Simulation summary

At the DFT-LDA level, a (001) film of TiPt4 (slab thickness of about 14 Å, indexed in the ordered cell, Pt atoms nearest the surface replaced with Ni) shows a density of electronic states g(E) within roughly 0.2 eV on either side of the Fermi level of 0.913 states/eV per atom. According to GGA-PBEsol, the (010) Sr2Bi2O2S3 surface [C2/m] (5.9 Å thick) has a surface energy γ of 0.9 J/m². According to r²SCAN, the (100) CrCo3 surface [I4/mmm] (5.2 Å thick) has an electron work function of 4.2 eV. At the GGA-PBEsol level, a neutral Mg vacancy (site 2 of 2) in Mg2RhBiO6 [R3] (40-atom supercell, elemental reference states) shows a formation energy E_f of 6.4 eV. According to MS-PBEl, a P substitutional on N (next to 6 Hf) in Hf3ZrCN2 [R3m] (1/8 substitution) has a density of electronic states g(E) within roughly 0.4 eV on either side of the Fermi level of 0.457 states/eV per atom. According to GGA-PBEsol, ordered ZnSn0.5Ge0.5P2 [I-4] has an incompressibility of 78 GPa. At the HSE level, the (10-10) FeAl6Si2 surface [P-62m] (11.5 Å thick) shows a calculated band gap of 0.0 eV. At the GGA-PBEsol level, the (100) Ni3CuAl2 surface [Cmmm] (6.9 Å thick) shows an electron work function of 4.6 eV. According to PET-MAD-S 1.6 (machine-learned potential), Ti4TaMo3C6 [P1] has a shear modulus (VRH average) of 108.4 GPa, a modulus of elasticity (Hill average) of 272.8 GPa, a Γ-point frequency of the computational cell's topmost phonon branch of 664.4 cm⁻¹, a mixing energy relative to Ti2Ta2C3 and Ti2Mo2C3 in the C2/m structure of 0.293 meV atom⁻¹, a VRH Poisson's ratio of 0.259 and a longitudinal sound speed in the polycrystalline material of 6.683 km s⁻¹. At the r²SCAN level, RbWCl6 [R-3m] (remark: doubtful: the cells may be in different spin or electronic states, so their differences needn't come from the stated change) shows a density of electronic states g(E) within roughly 0.4 eV on either side of the Fermi level of 0.891 states/eV per atom. According to HSE06+D3, a sheet of ZnSbI [Cmcm] (1L nanosheet) has a calculated band gap of 1.4 eV. At the r²SCAN level, a Sc substitutional on Fe in B20 iron monosilicide (1/32 substitution) (remark: doubtful: the cells may be in different spin or electronic states, so their differences needn't come from the stated change) shows an a-axis length of 4.459 Å, an average distance from the impurity site to the 13 nearest atoms of 2.623 Å and a change in average atomic volume of 3.842 %. At the r²SCAN level, Y6Sc6ON11 [P-1] (closely spaced dopants) shows a shortest O–O distance of 3.191 Å. At the DFT-LDA level, the (101) PdAuAl4 surface [P4/mmm] (13.7 Å thick) (remark: doubtful: it includes the strain energy of another functional's geometry) shows a surface energy γ of 1.3 J/m². At the HSE level, the (0001) surface of V4Cr2Mn3 [P-3m1] (14.9 Å film) shows a calculated band gap of 0.0 eV. According to HSE, Li substituting for Mg in Mg2Pt9Sb [P4/mmm] (1 in 8) has a substitution energy E_sub of 1.1 eV.